DFT results

compound  symmetry  functional  remark  energy of mixing from MoRh2 and WRh2 in the Cmcm structure [meV/atom]
Mo3WRh8 intermetallic  #8  WC  doubtful: it includes the strain energy of another functional's geometry  -0.437